compound & case & method & remark & E$_{TS}$ − E$_{IS}$, with the reactants adsorbed separately as the initial state [eV] \\
\hline
reaction MoHCp(CO)3* + O* → MoH(cyclo[CCHCHCHCH])(CO)3* + OH* on Mo(110) precovered with 11.4 O per nm² & 1.75 nm² surface supercell & r2SCAN+rVV10//rev-vdW-DF2 & the same calculation in rev-vdW-DF2 missed its lab check on clean surfaces' barriers; a bond is so stretched that an adsorbate may be little more than its pieces; it may split as it lands; the layer rearranges into a lower form than its reference; the layer has a lower arrangement that the search missed; the barrier may be far too high, as the path may not begin at the reactant's lowest pose; the layer rearranges into a higher form than its reference, and a lower one may exist & 2.55 \\
the reaction Ir(EtCp)(cod)* + H* → Ir(cod)* + EtCpH* on Ir(211) & EtCpH: 1-ethylcyclopentadiene, cod: 1,5-cyclooctadiene & r2SCAN+rVV10//rev-vdW-DF2 & the same calculation in rev-vdW-DF2 missed its lab check; an adsorbate's ring lies on the surface, and has nearly left its metal; the saddle is only one stage's, and another may be higher; the barrier may be far too high, as the path may not begin at the reactant's lowest pose; DFT didn't follow the whole path & 1.56 \\
reaction Si$_{3}$H$_{8}$* + F* → SiH$_{3}$SiH$_{2}$SiH$_{2}$* + HF* on Si-terminated tetragonal WSi$_{2}$(112) precovered with 14.5 F per nm² & 1.24 nm² surface supercell & optB88-vdW//rev-vdW-DF2 & the same calculation in rev-vdW-DF2 missed its lab check on clean surfaces' barriers; the surface itself rearranges; the layer rearranges into a lower form than its reference; the layer has a lower arrangement that the search missed; may include a further rebuilding of the surface & 1.94 \\
*CH$_{2}$CCH + *O → *CHCCH + *OH on Rh(100) & - & RPBE//rev-vdW-DF2 & - & 1.06 \\
step ZrI$_{4}$* + AlI$_{2}$* → AlI$_{3}$* + ZrI$_{3}$* on ZrAl$_{3}$(110) (D0_23 structure, Al-terminated) & - & optB88-vdW//rev-vdW-DF2 & the same calculation in rev-vdW-DF2 missed its lab check; only an estimate, as no saddle converged; further bonds break past the saddle & 0.45 \\
*Ru(CH$_{2}$CHCH$_{2}$)$_{2}$ + *O → *Ru(CH$_{2}$CHCH$_{2}$) + *CH$_{2}$CHCH$_{2}$O on Ru(0001) & - & r2SCAN+rVV10//rev-vdW-DF2 & the same calculation in rev-vdW-DF2 missed its lab check; the saddle is only one stage's, and another may be higher; a lower path, on which other bonds change too, may exist; the barrier may be far too high, as the path may not begin at the reactant's lowest pose; DFT didn't follow the whole path & 2.82 \\
step MoBr$_{4}$* + SiCl$_{3}$* → MoBr$_{3}$* + SiBrCl$_{3}$* on the Si-terminated (10$\bar{1}$1) facet of hexagonal MoSi$_{2}$ & - & optB88-vdW//rev-vdW-DF2 & the same calculation in rev-vdW-DF2 missed its lab check; the surface itself rearranges & 1.71 \\
reaction TiCp2* + H* → Ti(Cp)* + CpH* on Si-terminated C49-TiSi2(021) (axes a < c < b) & - & rev-vdW-DF2 & this method missed its lab check; the surface itself rearranges; the saddle is only one stage's, and another may be higher; DFT didn't follow the whole path & 1.02 \\
the reaction Pt(acac)2* + O* → Pt(CH3C(O)CHC(CH2)O)(acac)* + OH* on Pt(111) & acac: acetylacetonate & rev-vdW-DF2 & this method missed its lab check; the barrier may be too low, as DFT didn't follow the whole path & 0.86 \\
elementary step MoCl$_{4}$* + SiCl$_{3}$* → MoCl$_{3}$* + SiCl$_{4}$* on Si-terminated Mo$_{5}$Si$_{3}$(110) & - & RPBE//rev-vdW-DF2 & a bond is so stretched that an adsorbate may be little more than its pieces; close to its periodic image, so may depend on the cell's size; the barrier may be far too high, as the path may not begin at the reactant's lowest pose; the path's real top is probably higher; only an estimate, as no saddle converged & 2.18 \\